Computed values

| crystal | symmetry | system | functional | remark | result |
|---|---|---|---|---|---|
| Ir | Fm-3m | dissolved Na | optB86b-vdW on r2SCAN geometries | the same calculation in r2SCAN missed its lab check on differences between solutes | equilibrium activation energy for diffusion by the vacancy mechanism, relative to its most stable site 4.16 eV |
| HfBr4 adsorbed on dried amorphous SiO2, with strained, exposed Si and 1.4 free OH per nm² | - | coverage 0.69 per nm², intact | r2SCAN+rVV10 | one small patch, and a learned potential made the glass; the surface is metastable, as it has a lower form; at best metastable, as a reacted form is lower in r2SCAN+rVV10 | length of the shortest adsorbate-to-surface Hf-O bond 2.29 angstrom; shortest O-H···Br hydrogen bond length, from surface H to acceptor Br 2.53 angstrom; largest adsorption-induced change in Br-Hf bond length 0.073 angstrom |
| baddeleyite (ZrO2) | - | Cr_Zr, M_tot = 0 μ_B at q = +2, M_tot = 1 μ_B at q = +1 | DD-r2SCAN | the same atoms are lower as another defect; the spin is unsure; a lower electronic state was found; such values missed their lab check | PL band width W(0 K) for electron capture by the +2 state 0.55 eV |
| reaction N2H4* → 2 NH2* on N-terminated ε-TaN(10-11) | - | - | optB88-vdW//rev-vdW-DF2 | not checked against measurements | reaction energy for separately adsorbed reactants and products -3.88 eV |
| bare (001) surface of the monoclinic polymorph of HfO2 | - | ordered monolayer of the sulfonic acid C4H10O3S (R-SO3H → RSO3* + H*, R = butyl, H* on a surface anion), 2-molecule cell, 2.53 molecules/nm² | rev-vdW-DF2 | not checked against measurements; includes a rearrangement of the surface | energy of reaction per attached molecule starting from the unfunctionalised substrate and the gas (negative if downhill) -3.25 eV; grafting energy per unit area from the vapour onto the ungrafted surface (negative = favourable) -8.2 eV/nm² |
| Rh | Fm-3m | step along [010] on the (100) surface, unreconstructed, monatomic step, from vicinal (401), terrace width 7.5 Å | r2SCAN+rVV10 on rescaled PBEsol geometries | such dipoles came out smaller than the few measured ones | dipole moment per step-edge period μ_step (positive for a work function decrease) 0.240 D |
| amorphous Si3N4 film surface with NH2 and NH site densities of 4.3 and 4.3 nm⁻², respectively | - | reaction NH2* + Hthd → thd* + NH3 (Hthd = 2,2,6,6-tetramethyl-3,5-heptanedione (enol)), 10 Pa gas pressure, 2.33 nm² cell | transition-state theory on HSE06-D3(BJ)//r2SCAN+rVV10 | r2SCAN+rVV10 missed its lab check on sticking probabilities; a higher saddle may lie on the way; an upper limit; its edge-sharing tetrahedra may be unusually reactive; one patch of a glass that a learned potential made; the slab has a lower form | log10 of net reaction events per site per second at 150 °C, disregarding competing reactions -5.0; log10 of net reaction events per site per second at 250 °C, disregarding competing reactions -4.5; log10 of net reaction events per site per second at 350 °C, disregarding competing reactions -4.1; log10 of net reaction events per site per second at 450 °C, disregarding competing reactions -3.8 |
| clean TiO2 anatase (101) | - | ordered monolayer of the phosphonic acid C18H39O3P (R-PO(OH)2 → RPO3H* + H*, R = octadecyl, H* on a surface anion) | optB88-vdW on rev-vdW-DF2 geometries | not checked against measurements; a small difference, which magnifies errors | reaction energy per additional molecule as coverage goes from 2.58 to 3.45 nm⁻² (negative if favourable) -4.1 eV |
| gas-phase electron-impact dissociative ionization Si2HCl5 + e⁻ → Cl⁺ + SiHCl2SiCl2 + 2e⁻ | - | parent molecule: pentachlorodisilane | CCSD(T)//ωB97X-D3(BJ) | not checked against measurements | Eth (thermochemical, 0 K) 17.49 eV |
| gas-phase reaction Zr(OMe)4 + H2S → Zr(OMe)3(SH) + MeOH | - | - | r2SCAN-D4//PBE0-D3(BJ) | not checked against measurements | reaction enthalpy at 298 K 32.6 kJ mol⁻¹ |
| gaseous Ga(C13H20N2O2)Cl (C13H20N2O2 has SMILES CC([O-])=CC(C)=NCCCN=C(C)C=C(C)[O-]) | - | from the crystal with space group P-1, 2 formula units per primitive cell | rev-vdW-DF2 | - | dipole moment 6.19 D; mean Ga-Cl bond length 2.215 angstrom; mean Ga-O bond length 1.956 angstrom; mean Ga-N bond length 2.022 angstrom |
| gas-phase ion-pair formation e⁻ + SnEtCl2 → SnCl2⁻ + C2H5⁺ + e⁻ | - | - | CCSD(T)//ωB97X-D3(BJ) | not checked against measurements | Eth (thermochemical, 0 K) 7.36 eV |
| CHCOH* → CCOH* + H* on Ru(0001) | - | - | rev-vdW-DF2 | - | length of the breaking C-H bond in the transition state 1.62 angstrom; ν_imag of the transition state (magnitude, slab frozen) 922 1/cm; net Bader charge of the adsorbate at the transition state -0.66 e; ZPE(TS) − ZPE(reactant state) -0.14 eV |
| gaseous YCl2(OMe)⁺ | - | doublet, cation of: dichloro(methoxo)yttrium | ωB97X-D3(BJ) | - | zero-point energy EZP 1.092 eV; lowest harmonic frequency 30 1/cm; ω_max (harmonic) 3120 1/cm |
| gas-phase reaction PCl2(OMe) → PCl2 + OMe | - | - | a collision-limit estimate on ωB97M-V//PBE0-D3(BJ) | not checked against measurements | log10 of the upper limit to the high-pressure-limit rate constant (s⁻¹) at 200 °C -21.2; log10 of the upper limit to the high-pressure-limit rate constant (s⁻¹) at 300 °C -14.2; log10 of the upper limit to the high-pressure-limit rate constant (s⁻¹) at 400 °C -9.3 |
| monoclinic (P21/c) HfO2 with Al on 6.25% of the cation sites, compensating vacancies on 1.56% of the O sites and uncompensated vacancies on 3.12% of the O sites | - | stress-free, one quasi-random Hf30Al2O61 cell | HSE | not checked against measurements | smallest of the three pseudocubic lattice parameters 5.120 angstrom; intermediate-length cell edge in the pseudocubic setting 5.134 angstrom; largest of the three pseudocubic cell lengths 5.283 angstrom |
| amorphous InGaZnO4 surface bearing 6.9 OH groups per nm² | - | reaction O-AlMe2* + H2O → O-AlMe(OH)* + CH4 (co-reactant's ligand exchange; following O-H* + AlMe3 → O-AlMe2* + CH4; the grafted Al is bonded to one O and one OH of the surface), 1.16 nm² supercell | HSE06-D3(BJ)//r2SCAN+rVV10 | not checked against measurements; one patch of a glass that a learned potential made; other bonds change too | energy of the separated products relative to the separated reactants -0.61 eV; E(adsorbed products) − E(separated reactants), before desorption -0.79 eV; desorption energy of the gas-phase product 0.17 eV |
| Si(100)(2×1)-Cl, one Cl atop each dimer atom | - | etch step (*Ge)2SiCl2 + Cl(g) → (*Ge)SiCl3 + *Ge• (Cl• breaking the Si-Ge back bond, from the Si side; once the site has reacted with 1 Cl2; Ge in place of two of the site's Si neighbours), 1.18 nm² supercell | r2SCAN+rVV10 | includes the strain of a crowded layer; the saddle may be that of another motion | zero-point energy correction to the activation barrier, relative to the adsorbed state 0.00 eV |
| gas-phase electron-impact dissociative ionization YH3 + e⁻ → H⁺ + YH2 + 2e⁻ | - | - | r2SCAN-D4//ωB97X-D3(BJ) | not checked against measurements | Eth (thermochemical, 0 K) 16.54 eV |
| amorphous mixed oxide of indium, gallium and zinc in the atomic proportions 3:1:1 | - | O atom (neighbours In at 2.07 Å (which has 5 O), In at 2.10 Å (5 O), In at 2.24 Å (6 O), In at 2.33 Å (6 O)), quenched structure 1, no defects | r2SCAN ΔSCF | not checked against measurements; a learned potential made the glass | O 1s core-level shift (CLS) from the mean O binding energy in the pristine film 0.03 eV |
| the gas-phase dissociative electron attachment e⁻ + Ti(OMe) → Ti⁻ + OCH3 | - | - | r2SCAN-D4//ωB97X-D3(BJ) | not checked against measurements; a ground state's spin is unsure | Eth (thermochemical, 0 K) 3.70 eV |
| CH2C(O)CHC(O)CO* on Cu(111) | - | - | r2SCAN+rVV10//rev-vdW-DF2 | the same calculation in rev-vdW-DF2 missed its lab check | energy of formation from CH4(g), H2O(g) and H2(g) 8.71 eV |
| amorphous gallium zinc oxide with an atomic Ga:Zn ratio of 1:5 | - | Zn atom (bonded to 4 O; 3.56 Å from the defect) at an O vacancy holding one H (charge +1; as H on metal; the missing O was bonded to 4 Zn; nearest metals Zn at 1.7 Å, Zn at 2.1 Å, Zn at 2.7 Å, Zn at 2.7 Å and Ga at 3.2 Å) | HSE06 on r2SCAN geometries | such values missed their lab check; a learned potential made the glass | C_Q(⁶⁷Zn) 18.4 MHz |
| gas-phase dissociative ionization e⁻ + CuCp(CNMe) → CuCp + CNMe⁺ + 2 e⁻ | - | CNMe: methyl isocyanide | PBE0-D3(BJ)//ωB97X-D3(BJ) | not checked against measurements | Eth (thermochemical, 0 K) 13.45 eV |
| ordered Hf0.5Zr0.5O2 | P-1 | Ta_i, atomically ordered alloy | r2SCAN with HSE06 band edges | a lower state may be missing; a further charge may be stable | most positive thermodynamically stable charge state 5 e; lowest charge state that is stable 0.00 e |
| wurtzite ZnO | P63mc | F_i, q = -1 | GGA-PBEsol | - | smallest eigenvalue of the on-site force-constant matrix of F 7.8 eV/Å²; middle eigenvalue of the on-site force-constant matrix of F 11.3 eV/Å²; largest eigenvalue of the on-site force-constant matrix of F 11.3 eV/Å² |
| B3 AlAs | - | Cl_As, charge +2, defect conc. 1E20 cm-3, w/o free-carrier scattering | PBEsol (partly with r2SCAN force constants) + T-matrix and Boltzmann transport | the same calculation in r2SCAN missed its lab check on dopants that give free carriers; rough, as an atom is too loosely held to be harmonic | average phonon-defect scattering rate at 0.5 THz due to the mass difference only 0.0054 ns⁻¹; average phonon-defect scattering rate at 1 THz due to the mass difference only 0.093 ns⁻¹; average phonon-defect scattering rate at 1.5 THz due to the mass difference only 0.54 ns⁻¹; average phonon-defect scattering rate at 2 THz due to the mass difference only 2.5 ns⁻¹; average phonon-defect scattering rate at 3 THz due to the mass difference only 23 ns⁻¹; average phonon-defect scattering rate at 4 THz due to the mass difference only 53 ns⁻¹ |
| iPrOH adsorbed on hydroxylated α-Al2O3(0001), with 15.3 bridging OH per nm² | - | coverage 0.73 per nm², intact | ωB97M-V//r2SCAN+rVV10 | not checked against measurements | E_slab+ads − E_slab − E_ads,free -0.79 eV |
| dual cation-doped m-Hf0.5Zr0.5O2 (P21/c) with Y on 12.5% and Ce on 6.25% of cation sites and charge-compensating vacancies on 3.12% of O sites | - | zero external stress, random alloy modelled by one Hf13Zr13Y4Ce2O62 SQS | r2SCAN+rVV10 | the monoclinic phase is strongly distorted | ECN(Ce) 7.1; mean bond length of cerium atoms 2.299 angstrom; ECN(O) 3.3; mean bond length of oxygen atoms 2.147 angstrom |
| N-doped amorphous Ga-Zn-O (one N_O, Ga:Zn = 5:1) | - | for EF at the conduction band minimum and ½N2 and ½O2 reservoirs, at the oxygen site formerly bound to gallium at 1.81 and 1.84 Å and zinc at 2.08 Å | DD-PBE0 | a learned potential made the glass; not checked against measurements, and a related check on crystals missed; a single hole may be bound too weakly; one site in one model | charged-state formation energy (q = 0) 4.72 eV |
| TaC | Fm-3m | cleavage on the (111) plane, separated into stepped faces in a 6.31 Å by 6.31 Å, 60° simulation cell | RPBE on rescaled r2SCAN geometries | not checked against measurements | relaxed work of separation W_sep for the lowest-energy structure found with r2SCAN (both surfaces combined) 5.45 J/m2 |
| ligand exchange reaction [ScF2(H2O)4]⁺ + F⁻ → [ScF3(H2O)3] + H2O in water | - | - | DLPNO-CCSD(T)/CBS//B3LYP-D4 plus ωB97M-V/SMD solvation with no outer waters | the same calculation in ωB97M-V/SMD missed its lab check; the method's mean absolute error on like measurements is 9.5 log units | base-10 logarithm of the binding constant K at 25 °C 20.3 |